Relaxed structures from a DFT study of these cases:
- HfCl4 adsorbed on a full inhibitor layer of phenol (bound by phenol → C6H5O* + ½ H2; 4.7 per nm²) on bare Cu(111)
- the reaction [C6H5O]* + HfCl4 → Cl* + [C6H5O]HfCl3 at a full inhibitor layer of phenol (bound by phenol → C6H5O* + ½ H2; 4.7 per nm²) on bare Cu(111)
- HfCl4 adsorbed on a full inhibitor layer of phenol (bound by phenol → C6H5O* + ½ H2; 4.7 per nm²), less one molecule per cell, on bare Cu(111)
- the reaction HfCl4 → HfCl3* + Cl* at a full inhibitor layer of phenol (bound by phenol → C6H5O* + ½ H2; 4.7 per nm²), less one molecule per cell, on bare Cu(111)
- the reaction [C6H5O]* + HfCl4 → Cl* + [C6H5O]HfCl3 at a full inhibitor layer of phenol (bound by phenol → C6H5O* + ½ H2; 4.7 per nm²), less one molecule per cell, on bare Cu(111)

They can include metastable forms and reference structures, such as a clean host or a free molecule. Learned potentials proposed many of the starting structures, and made any amorphous part.

A slab (C42Cl4Cu108H35HfO7), relaxed in r2SCAN+rVV10 with the first 54 atoms held:
197
Lattice="13.0813 0 0 -6.5407 11.3288 0 0 0 30" pbc="T T F"
Cu 2.907 0 6
Cu 7.267 0 6
Cu 11.628 0 6
Cu 0.727 1.259 6
Cu 5.087 1.259 6
Cu 9.448 1.259 6
Cu -1.454 2.518 6
Cu 2.907 2.518 6
Cu 7.267 2.518 6
Cu 0.727 3.776 6
Cu 5.087 3.776 6
Cu 9.448 3.776 6
Cu -1.454 5.035 6
Cu 2.907 5.035 6
Cu 7.267 5.035 6
Cu -3.634 6.294 6
Cu 0.727 6.294 6
Cu 5.087 6.294 6
Cu -1.454 7.553 6
Cu 2.907 7.553 6
Cu 7.267 7.553 6
Cu -3.634 8.811 6
Cu 0.727 8.811 6
Cu 5.087 8.811 6
Cu -5.814 10.07 6
Cu -1.453 10.07 6
Cu 2.907 10.07 6
Cu 1.454 0 8.056
Cu 5.814 0 8.056
Cu 10.174 0 8.056
Cu -0.727 1.259 8.056
Cu 3.634 1.259 8.056
Cu 7.994 1.259 8.056
Cu 1.454 2.518 8.056
Cu 5.814 2.518 8.056
Cu 10.174 2.518 8.056
Cu -0.727 3.776 8.056
Cu 3.634 3.776 8.056
Cu 7.994 3.776 8.056
Cu -2.907 5.035 8.056
Cu 1.454 5.035 8.056
Cu 5.814 5.035 8.056
Cu -0.727 6.294 8.056
Cu 3.634 6.294 8.056
Cu 7.994 6.294 8.056
Cu -2.907 7.553 8.056
Cu 1.454 7.553 8.056
Cu 5.814 7.553 8.056
Cu -5.087 8.811 8.056
Cu -0.727 8.811 8.056
Cu 3.634 8.811 8.056
Cu -2.907 10.07 8.056
Cu 1.454 10.07 8.056
Cu 5.814 10.07 8.056
Cu 2.18 1.246 10.123
Cu 6.528 1.238 10.078
Cu 10.884 1.258 10.087
Cu -0.016 2.486 10.115
Cu 4.358 2.502 10.122
Cu 8.723 2.506 10.084
Cu 2.182 3.766 10.075
Cu 6.522 3.783 10.127
Cu 10.898 3.777 10.118
Cu -0.012 5.034 10.084
Cu 4.351 5.013 10.082
Cu 8.721 5.018 10.12
Cu -2.196 6.282 10.124
Cu 2.175 6.285 10.15
Cu 6.548 6.284 10.089
Cu -0.014 7.531 10.083
Cu 4.351 7.55 10.086
Cu 8.71 7.532 10.086
Cu -2.167 8.802 10.129
Cu 2.181 8.799 10.085
Cu 4.345 10.045 10.088
Cu -4.371 10.066 10.087
Cu -0.015 10.069 10.09
Cu -2.198 11.318 10.129
Cu 6.541 11.314 10.077
Cu 6.534 8.796 10.161
Cu 2.17 11.32 10.159
Cu 5.084 6.283 12.042
Cu 0.718 8.798 12.041
Cu 5.07 11.313 12.034
Cu 5.075 1.291 12.131
Cu 2.856 2.473 12.129
Cu 7.254 2.509 12.065
Cu 0.715 3.76 12.058
Cu 9.422 3.781 12.138
Cu 2.892 5.057 12.14
Cu 0.775 6.282 12.15
Cu -3.634 8.795 12.076
Cu 7.241 10.027 12.15
Cu 9.406 1.207 12.174
Cu 0.675 1.279 12.154
Cu -1.404 2.512 12.153
Cu 5.13 3.781 12.19
Cu -1.467 4.998 12.155
Cu 7.236 4.971 12.17
Cu -3.614 6.294 12.152
Cu 2.892 7.515 12.168
Cu -1.485 7.579 12.172
Cu 7.248 7.577 12.174
Cu 5.119 8.794 12.177
Cu -1.483 10 12.193
Cu 2.869 10.088 12.161
Cu -3.608 11.294 12.167
Cu 0.746 11.317 12.165
O 10.211 2.465 13.533
O 3.573 3.709 13.534
O -0.668 6.306 13.547
O 1.411 0.005 13.551
O 5.751 0.017 13.553
O 7.94 6.251 13.564
O 3.628 8.844 13.56
H 12.091 0.28 14.572
H 1.607 2.489 14.738
H 5.684 2.299 14.814
C 5.702 0.155 14.905
C 10.265 2.548 14.891
H -1.091 3.821 14.879
C 3.288 3.813 14.862
C 7.853 6.204 14.921
H 1.574 6.313 14.916
C -0.566 6.514 14.891
C 3.566 8.887 14.919
H 1.817 10.126 14.932
C -5.434 11.231 14.877
H 7.648 4.069 14.972
H -2.682 6.756 15.139
H 8.562 1.273 15.173
H 5.307 7.663 15.179
H 8.05 8.334 15.156
C 12.871 0.073 15.305
H 4.911 5.162 15.252
H -0.845 9.365 15.277
C 2.213 3.105 15.395
C 5.659 1.431 15.468
C -1.827 3.317 15.498
C 0.682 6.496 15.509
C 2.556 9.616 15.543
H -3.403 10.86 15.456
C 7.695 4.978 15.566
C -1.719 6.752 15.638
C 9.325 1.869 15.663
C 4.076 4.618 15.682
C 7.927 7.383 15.666
C 4.514 8.208 15.681
C -0.877 10.354 15.723
C -4.424 10.971 15.801
C 6.023 11.309 16.655
C 5.553 1.575 16.844
C 1.946 3.177 16.755
C -1.799 3.433 16.88
C 0.77 6.718 16.878
C 2.498 9.663 16.928
H 11.537 0.109 16.975
C 9.369 1.986 17.045
C 3.797 4.687 17.04
C 7.608 4.933 16.951
C -1.619 6.966 17.005
C 7.843 7.324 17.051
C 4.446 8.262 17.065
C -0.985 10.512 17.099
C -4.742 10.882 17.15
H 1.118 2.606 17.159
H 5.487 2.569 17.268
H -1.04 4.054 17.342
H 1.746 6.715 17.347
H 7.495 3.974 17.441
H 1.695 10.216 17.401
H 8.618 1.471 17.635
C 2.739 3.963 17.584
C -0.376 6.947 17.631
H -2.524 7.14 17.575
H 5.198 7.744 17.649
H 7.898 8.247 17.617
C -6.054 11.048 17.583
C 5.497 0.453 17.665
C 10.338 2.773 17.659
H 4.419 5.309 17.674
C 7.68 6.103 17.7
C 3.441 8.988 17.696
H -1.028 9.628 17.724
H -3.947 10.691 17.862
H 2.531 4.018 18.646
H -6.296 10.978 18.637
H 5.394 0.569 18.737
H 10.356 2.878 18.737
H -0.299 7.115 18.699
H 7.618 6.062 18.781
H 3.391 9.023 18.778
Cl 7.572 2.426 20.272
Cl 0.794 9.977 20.331
Cl 10.7 0.299 20.376
Hf 8.516 0.48 21.071
Cl 8.465 0.518 23.37

A slab (C42Cl4Cu108H35HfO7), relaxed in r2SCAN+rVV10 with the first 54 atoms held:
197
Lattice="13.0813 0 0 -6.5407 11.3288 0 0 0 30" pbc="T T F"
Cu 2.907 0 6
Cu 7.267 0 6
Cu 11.628 0 6
Cu 0.727 1.259 6
Cu 5.087 1.259 6
Cu 9.448 1.259 6
Cu -1.454 2.518 6
Cu 2.907 2.518 6
Cu 7.267 2.518 6
Cu 0.727 3.776 6
Cu 5.087 3.776 6
Cu 9.448 3.776 6
Cu -1.454 5.035 6
Cu 2.907 5.035 6
Cu 7.267 5.035 6
Cu -3.634 6.294 6
Cu 0.727 6.294 6
Cu 5.087 6.294 6
Cu -1.454 7.553 6
Cu 2.907 7.553 6
Cu 7.267 7.553 6
Cu -3.634 8.811 6
Cu 0.727 8.811 6
Cu 5.087 8.811 6
Cu -5.814 10.07 6
Cu -1.453 10.07 6
Cu 2.907 10.07 6
Cu 1.454 0 8.056
Cu 5.814 0 8.056
Cu 10.174 0 8.056
Cu -0.727 1.259 8.056
Cu 3.634 1.259 8.056
Cu 7.994 1.259 8.056
Cu 1.454 2.518 8.056
Cu 5.814 2.518 8.056
Cu 10.174 2.518 8.056
Cu -0.727 3.776 8.056
Cu 3.634 3.776 8.056
Cu 7.994 3.776 8.056
Cu -2.907 5.035 8.056
Cu 1.454 5.035 8.056
Cu 5.814 5.035 8.056
Cu -0.727 6.294 8.056
Cu 3.634 6.294 8.056
Cu 7.994 6.294 8.056
Cu -2.907 7.553 8.056
Cu 1.454 7.553 8.056
Cu 5.814 7.553 8.056
Cu -5.087 8.811 8.056
Cu -0.727 8.811 8.056
Cu 3.634 8.811 8.056
Cu -2.907 10.07 8.056
Cu 1.454 10.07 8.056
Cu 5.814 10.07 8.056
Cu 2.18 1.246 10.121
Cu 6.527 1.238 10.075
Cu 10.884 1.257 10.082
Cu -0.017 2.484 10.113
Cu 4.358 2.5 10.12
Cu 8.723 2.506 10.081
Cu 2.182 3.764 10.072
Cu 6.52 3.783 10.123
Cu 10.898 3.776 10.116
Cu -0.013 5.032 10.079
Cu 4.349 5.011 10.08
Cu 8.722 5.015 10.117
Cu -2.197 6.281 10.122
Cu 6.548 6.283 10.085
Cu -0.014 7.529 10.08
Cu 4.35 7.548 10.08
Cu 8.709 7.53 10.083
Cu -2.165 8.8 10.126
Cu 2.181 8.799 10.08
Cu 4.345 10.043 10.083
Cu -4.37 10.064 10.081
Cu -0.014 10.068 10.085
Cu -2.198 11.316 10.126
Cu 6.541 11.312 10.072
Cu 2.175 6.282 10.151
Cu 6.534 8.794 10.16
Cu 2.171 11.319 10.16
Cu 5.083 6.281 12.036
Cu 0.718 8.797 12.034
Cu 5.07 11.312 12.025
Cu 5.075 1.289 12.13
Cu -1.405 2.508 12.15
Cu 2.858 2.473 12.124
Cu 7.255 2.51 12.06
Cu 0.715 3.757 12.052
Cu 9.422 3.78 12.138
Cu -1.466 4.996 12.149
Cu 2.889 5.055 12.145
Cu -3.615 6.29 12.147
Cu 0.771 6.28 12.147
Cu -3.634 8.793 12.069
Cu 7.242 10.027 12.139
Cu 9.41 1.21 12.169
Cu 0.675 1.278 12.152
Cu 5.13 3.778 12.191
Cu 7.236 4.972 12.159
Cu 2.89 7.512 12.159
Cu -1.485 7.58 12.172
Cu 7.247 7.575 12.177
Cu 5.121 8.793 12.171
Cu -1.482 10 12.183
Cu 2.869 10.089 12.161
Cu -3.607 11.292 12.16
Cu 0.748 11.318 12.161
O 1.421 0.003 13.545
O 5.757 0.008 13.547
O 10.213 2.467 13.537
O 3.58 3.709 13.536
O -0.677 6.302 13.545
O 3.631 8.836 13.55
O 7.946 6.243 13.562
H 12.095 0.148 14.58
H 1.659 2.433 14.755
C 5.725 0.097 14.902
H 5.759 2.244 14.899
C 10.295 2.47 14.895
H -1.074 3.764 14.93
C 3.341 3.757 14.875
H 7.798 4.001 14.899
C 7.881 6.146 14.916
H 1.567 6.17 14.899
C -0.565 6.443 14.895
C 3.565 8.811 14.907
C -5.416 11.17 14.865
H 1.787 10.008 14.982
H 8.612 1.161 15.132
H 5.333 7.615 15.107
H -2.671 6.75 15.169
H 7.964 8.274 15.221
H -0.868 9.294 15.188
H 4.972 5.097 15.266
C 6.345 11.272 15.302
C 2.288 3.022 15.416
H -3.37 10.85 15.426
C 5.719 1.349 15.516
C -1.793 3.212 15.529
C 7.805 4.892 15.522
C 0.684 6.351 15.506
C 9.379 1.735 15.643
C 4.527 8.114 15.635
C 2.538 9.483 15.566
C 4.155 4.53 15.701
C -1.706 6.682 15.66
C 7.902 7.301 15.699
C -0.871 10.265 15.674
C -4.394 10.913 15.776
C 6.048 11.119 16.648
C 2.07 3.033 16.786
C 5.634 1.438 16.898
C -1.737 3.241 16.915
C 7.744 4.796 16.905
C 0.785 6.495 16.883
C 9.449 1.765 17.029
C -1.594 6.818 17.035
C 4.458 8.095 17.02
C 2.477 9.454 16.951
H 5.017 11.193 16.975
C 3.925 4.537 17.07
C 7.845 7.191 17.083
C -0.959 10.367 17.057
C -4.701 10.766 17.122
H 1.26 2.439 17.195
H 1.761 6.43 17.346
H 5.602 2.415 17.365
H -0.973 3.839 17.399
H 7.698 3.816 17.365
H 1.658 9.959 17.451
H 8.719 1.202 17.6
C 2.891 3.784 17.62
H -2.491 6.989 17.621
H 5.221 7.564 17.577
H -1.012 9.459 17.646
C -6.017 10.867 17.564
C 5.56 0.285 17.674
C 10.424 2.523 17.671
H 4.57 5.131 17.708
C 7.764 5.942 17.692
C -0.35 6.724 17.654
H 7.86 8.096 17.678
C 3.434 8.762 17.685
H -3.896 10.58 17.825
H 6.829 10.752 18.616
H 2.723 3.79 18.69
H -0.265 6.83 18.73
H 5.472 0.36 18.751
H 10.466 2.557 18.753
H 7.724 5.862 18.773
H 3.379 8.735 18.767
Cl 7.627 2.127 20.286
Cl 0.811 9.678 20.323
Cl 4.192 11.316 20.386
Hf 8.547 0.168 21.076
Cl 8.485 0.189 23.375

A slab (C42Cu108H35O7), relaxed in r2SCAN+rVV10 with the first 54 atoms held:
192
Lattice="13.0813 0 0 -6.5407 11.3288 0 0 0 27.5" pbc="T T F"
Cu 2.907 0 6
Cu 7.267 0 6
Cu 11.628 0 6
Cu 0.727 1.259 6
Cu 5.087 1.259 6
Cu 9.448 1.259 6
Cu -1.454 2.518 6
Cu 2.907 2.518 6
Cu 7.267 2.518 6
Cu 0.727 3.776 6
Cu 5.087 3.776 6
Cu 9.448 3.776 6
Cu -1.454 5.035 6
Cu 2.907 5.035 6
Cu 7.267 5.035 6
Cu -3.634 6.294 6
Cu 0.727 6.294 6
Cu 5.087 6.294 6
Cu -1.454 7.553 6
Cu 2.907 7.553 6
Cu 7.267 7.553 6
Cu -3.634 8.811 6
Cu 0.727 8.811 6
Cu 5.087 8.811 6
Cu -5.814 10.07 6
Cu -1.453 10.07 6
Cu 2.907 10.07 6
Cu 1.454 0 8.055
Cu 5.814 0 8.055
Cu 10.174 0 8.055
Cu -0.727 1.259 8.055
Cu 3.634 1.259 8.055
Cu 7.994 1.259 8.055
Cu 1.454 2.518 8.055
Cu 5.814 2.518 8.055
Cu 10.174 2.518 8.055
Cu -0.727 3.776 8.055
Cu 3.634 3.776 8.055
Cu 7.994 3.776 8.055
Cu -2.907 5.035 8.055
Cu 1.454 5.035 8.055
Cu 5.814 5.035 8.055
Cu -0.727 6.294 8.055
Cu 3.634 6.294 8.055
Cu 7.994 6.294 8.055
Cu -2.907 7.553 8.055
Cu 1.454 7.553 8.055
Cu 5.814 7.553 8.055
Cu -5.087 8.811 8.055
Cu -0.727 8.811 8.055
Cu 3.634 8.811 8.055
Cu -2.907 10.07 8.055
Cu 1.454 10.07 8.055
Cu 5.814 10.07 8.055
Cu 4.341 0.001 10.108
Cu 6.534 1.249 10.087
Cu 2.173 1.255 10.13
Cu 10.881 1.256 10.077
Cu -0.019 2.483 10.121
Cu 4.353 2.499 10.116
Cu 8.703 2.506 10.108
Cu 2.187 3.76 10.083
Cu 6.539 3.768 10.148
Cu 10.895 3.772 10.116
Cu -0.009 5.026 10.079
Cu 4.353 5.014 10.068
Cu 8.724 5.018 10.115
Cu -2.191 6.279 10.124
Cu 6.549 6.282 10.084
Cu -0.012 7.526 10.081
Cu 8.708 7.534 10.082
Cu 4.347 7.552 10.085
Cu -2.178 8.782 10.085
Cu 2.182 8.792 10.085
Cu 4.343 10.048 10.081
Cu -4.375 10.068 10.077
Cu -0.002 10.068 10.073
Cu 2.172 11.31 10.142
Cu 6.546 11.316 10.086
Cu 2.173 6.283 10.155
Cu 6.534 8.8 10.161
Cu 5.084 6.293 12.027
Cu 5.081 11.312 12.033
Cu 5.055 1.216 12.142
Cu 9.425 1.18 12.125
Cu 0.718 3.751 12.063
Cu 5.113 3.792 12.13
Cu 9.424 3.795 12.146
Cu -1.46 4.991 12.145
Cu 2.881 5.051 12.139
Cu -3.603 6.302 12.132
Cu -3.622 8.809 12.058
Cu 0.705 8.806 12.051
Cu -1.465 10.036 12.087
Cu -3.585 11.29 12.15
Cu 0.684 1.285 12.184
Cu -1.411 2.504 12.158
Cu 2.874 2.475 12.165
Cu 7.257 2.526 12.166
Cu 7.239 4.991 12.171
Cu 0.758 6.277 12.151
Cu 2.874 7.506 12.178
Cu -1.482 7.613 12.164
Cu 7.248 7.593 12.167
Cu 5.117 8.808 12.163
Cu 7.249 10.038 12.163
Cu 2.877 10.07 12.163
Cu 0.71 11.256 12.155
O 10.138 2.429 13.513
O 3.662 3.778 13.54
O -0.733 6.331 13.541
O 7.984 6.298 13.537
O 1.5 0.015 13.561
O 6.542 1.203 13.575
O 3.654 8.766 13.567
H 5.092 5.775 14.458
H 0.173 10.179 14.717
H 9.292 0.341 14.843
H -2.881 10.571 14.81
C 1.672 0.054 14.909
C 6.504 0.98 14.919
C 10.298 2.236 14.854
C 3.786 4.109 14.857
C 8.084 6.322 14.895
C -0.652 6.445 14.893
C 3.748 8.78 14.925
H 5.736 9.577 14.904
H 8.292 4.195 15.046
H -2.254 7.869 15.009
H 7.928 8.459 15.014
H -1.734 4.086 15.133
H 0.969 5.041 15.058
C 4.584 5.193 15.228
H 1.773 7.99 15.227
H -0.267 0.905 15.294
H 6.273 3.056 15.409
C 0.076 11.009 15.415
C 9.797 1.084 15.453
H 2.523 2.511 15.533
C 4.921 9.225 15.53
C -3.665 10.943 15.465
C 10.963 3.194 15.615
C 8.243 5.13 15.596
C 0.294 5.7 15.598
C -1.518 7.301 15.571
C 8.034 7.536 15.577
C 0.663 0.557 15.731
C 2.679 8.347 15.708
C 6.378 2.051 15.8
C 3.134 3.356 15.83
C 4.748 5.51 16.568
C 9.934 0.907 16.823
H 5.377 6.349 16.841
C 0.094 10.791 16.785
C -3.473 11.012 16.837
C 5.028 9.228 16.913
C 11.102 3.006 16.983
C 8.339 5.152 16.979
C 0.362 5.809 16.979
C -1.443 7.399 16.954
C 8.136 7.548 16.962
C 0.869 0.619 17.105
C 2.8 8.347 17.091
C 6.392 1.821 17.169
C 3.303 3.683 17.169
H 0.197 9.777 17.157
H 9.534 0.012 17.279
H -2.525 10.693 17.253
H 5.94 9.59 17.371
H 8.47 4.217 17.512
C 4.108 4.754 17.545
H 1.108 5.232 17.514
H -2.131 8.056 17.474
H 8.113 8.498 17.483
C 10.58 1.869 17.593
H -1.471 3.764 17.567
C 2.066 0.182 17.664
C 6.527 0.531 17.67
H 0.08 1.017 17.731
C 8.283 6.359 17.669
C -0.507 6.654 17.665
H 1.973 7.987 17.69
C 3.972 8.784 17.701
H 6.293 2.665 17.843
H 2.808 3.078 17.92
H 4.238 5.001 18.592
H 2.222 0.242 18.735
H 6.548 0.358 18.739
H 10.679 1.73 18.664
H 8.364 6.373 18.749
H -0.454 6.731 18.745
H 4.06 8.78 18.781

A slab (C42Cu108H35O7), relaxed in r2SCAN+rVV10 with the first 54 atoms held:
192
Lattice="13.0813 0 0 -6.5407 11.3288 0 0 0 27.5" pbc="T T F"
Cu 2.907 0 6
Cu 7.267 0 6
Cu 11.628 0 6
Cu 0.727 1.259 6
Cu 5.087 1.259 6
Cu 9.448 1.259 6
Cu -1.454 2.518 6
Cu 2.907 2.518 6
Cu 7.267 2.518 6
Cu 0.727 3.776 6
Cu 5.087 3.776 6
Cu 9.448 3.776 6
Cu -1.454 5.035 6
Cu 2.907 5.035 6
Cu 7.267 5.035 6
Cu -3.634 6.294 6
Cu 0.727 6.294 6
Cu 5.087 6.294 6
Cu -1.454 7.553 6
Cu 2.907 7.553 6
Cu 7.267 7.553 6
Cu -3.634 8.811 6
Cu 0.727 8.811 6
Cu 5.087 8.811 6
Cu -5.814 10.07 6
Cu -1.453 10.07 6
Cu 2.907 10.07 6
Cu 1.454 0 8.055
Cu 5.814 0 8.055
Cu 10.174 0 8.055
Cu -0.727 1.259 8.055
Cu 3.634 1.259 8.055
Cu 7.994 1.259 8.055
Cu 1.454 2.518 8.055
Cu 5.814 2.518 8.055
Cu 10.174 2.518 8.055
Cu -0.727 3.776 8.055
Cu 3.634 3.776 8.055
Cu 7.994 3.776 8.055
Cu -2.907 5.035 8.055
Cu 1.454 5.035 8.055
Cu 5.814 5.035 8.055
Cu -0.727 6.294 8.055
Cu 3.634 6.294 8.055
Cu 7.994 6.294 8.055
Cu -2.907 7.553 8.055
Cu 1.454 7.553 8.055
Cu 5.814 7.553 8.055
Cu -5.087 8.811 8.055
Cu -0.727 8.811 8.055
Cu 3.634 8.811 8.055
Cu -2.907 10.07 8.055
Cu 1.454 10.07 8.055
Cu 5.814 10.07 8.055
Cu 2.18 1.245 10.124
Cu 6.528 1.238 10.08
Cu 10.883 1.258 10.09
Cu -0.018 2.485 10.119
Cu 4.356 2.5 10.124
Cu 8.722 2.505 10.087
Cu 2.181 3.764 10.077
Cu 6.521 3.781 10.129
Cu 10.896 3.774 10.122
Cu -0.013 5.031 10.083
Cu 4.35 5.011 10.082
Cu 8.721 5.015 10.121
Cu -2.195 6.28 10.124
Cu 2.175 6.283 10.149
Cu 6.547 6.28 10.089
Cu -0.014 7.53 10.082
Cu 4.35 7.548 10.086
Cu 8.71 7.531 10.083
Cu -2.167 8.799 10.128
Cu 2.182 8.799 10.086
Cu 4.344 10.044 10.089
Cu -4.372 10.065 10.086
Cu -0.014 10.068 10.089
Cu -2.198 11.316 10.127
Cu 6.54 11.313 10.077
Cu 6.532 8.795 10.159
Cu 2.171 11.32 10.164
Cu 5.082 6.281 12.04
Cu 0.72 8.798 12.039
Cu 5.07 11.314 12.034
Cu 5.075 1.291 12.135
Cu 2.854 2.471 12.136
Cu 7.254 2.51 12.07
Cu 0.714 3.757 12.059
Cu 9.422 3.78 12.145
Cu 2.888 5.056 12.142
Cu -3.611 6.293 12.145
Cu 0.77 6.281 12.142
Cu -3.634 8.795 12.072
Cu 7.237 10.026 12.148
Cu 9.409 1.213 12.183
Cu 0.679 1.276 12.155
Cu -1.403 2.509 12.166
Cu 5.127 3.779 12.19
Cu -1.465 4.994 12.156
Cu 7.233 4.968 12.175
Cu 2.89 7.513 12.168
Cu -1.484 7.58 12.177
Cu 7.245 7.579 12.166
Cu 5.115 8.794 12.179
Cu -1.482 9.998 12.186
Cu 2.871 10.089 12.168
Cu -3.604 11.296 12.164
Cu 0.748 11.318 12.167
O 3.58 3.713 13.536
O -0.67 6.3 13.549
O -5.119 11.316 13.55
O 5.749 0.003 13.551
O 10.214 2.475 13.555
O 7.95 6.263 13.551
O 3.624 8.837 13.568
H 12.078 0.136 14.528
H 1.641 6.354 14.781
C 5.708 0.098 14.906
H 5.718 2.243 14.882
C 10.261 2.518 14.915
H 1.631 2.598 14.88
C 3.385 3.833 14.878
C 7.923 6.281 14.909
C -0.502 6.466 14.892
C 3.583 8.881 14.928
C -5.431 11.26 14.875
H -1.052 3.732 14.959
H 8.062 8.422 15.025
H 1.836 10.123 14.968
H 8.503 1.31 15.145
H 7.791 4.145 15.072
H 5.101 5.093 15.144
H 5.325 7.654 15.162
H -0.862 9.297 15.209
C 12.86 0.028 15.28
H -2.608 6.608 15.277
C 0.781 6.478 15.435
C 5.69 1.356 15.509
C 2.315 3.184 15.488
H -3.387 11.056 15.499
C -1.808 3.229 15.556
C 4.271 4.597 15.637
C 7.834 5.083 15.618
C 7.992 7.497 15.59
C 2.585 9.614 15.568
C 9.286 1.857 15.661
C -1.616 6.626 15.714
C 4.544 8.205 15.676
C -0.875 10.272 15.687
C -4.419 11.121 15.823
C 6 11.325 16.629
C 0.946 6.65 16.802
H 11.503 0.074 16.928
C 5.61 1.457 16.89
C -1.782 3.29 16.942
C 2.148 3.278 16.863
C 9.325 1.92 17.047
C 4.092 4.686 17.011
C 7.813 5.107 17.006
C 7.972 7.507 16.978
C 2.555 9.671 16.954
C -1.439 6.791 17.081
C 4.507 8.272 17.061
C -0.955 10.386 17.07
H 1.948 6.672 17.211
C -4.748 11.094 17.172
H 5.569 2.439 17.346
H 1.321 2.755 17.329
H -1 3.86 17.429
H 1.766 10.231 17.441
H 7.753 4.171 17.548
H 8.021 8.459 17.494
H 8.557 1.411 17.619
C 3.035 4.025 17.63
H 4.792 5.274 17.594
C -0.16 6.806 17.63
H 5.274 7.762 17.633
C -6.075 11.2 17.581
C 5.554 0.31 17.676
C 10.327 2.637 17.694
C 7.88 6.316 17.692
H -2.314 6.906 17.711
C 3.514 9.001 17.707
H -0.997 9.483 17.666
H -3.951 11.007 17.902
H -6.326 11.181 18.635
H 2.904 4.093 18.703
H -0.025 6.936 18.698
H 5.481 0.391 18.755
H 10.35 2.688 18.776
H 7.868 6.329 18.775
H 3.49 9.052 18.79
